Within ωB97M-V//ωB97X-D3(BJ), the gas-phase dissociative ionization e⁻ + ZrCp(OH)3 → ZrCp(OH)2⁺ + OH + 2 e⁻ (remark: not checked against measurements) is found to have a thermochemical threshold Eth(0 K) of 10.95 eV. An N atom (in C9H24N3Zr; bonded to 2 C and Zr, and to Si of the surface) of reacted Zr(NEtMe)4 (split into C9H24N3Zr (on O and Si) and C3H8N (on Si)) on dried a-SiO2 with strained, exposed Si atoms and 1.4 free OH groups per nm² (adsorbed at a surface density of 0.69 × 10¹⁴ per cm²) was studied in r²SCAN on r²SCAN+rVV10 geometries (remark: one small patch, and a learned potential made the glass; the surface is metastable, as it has a lower form; other products may be lower), where its Bader charge on N in the ground state equals -1.51 e, its Q_Bader of N (final state, incl. core-hole charge) equals -1.32 e and its change in adsorbate Bader electron population from the ground state to the core-hole state (overestimates electron transfer) equals 0.17.